Computed values

Formula	Space group	Method	Remark	Highest-frequency Γ mode without LO–TO splitting [1/cm]
HHgOF	Pmn2<sub>1</sub>	SevenNet-0 (machine-learned potential)	without LO-TO splitting	2976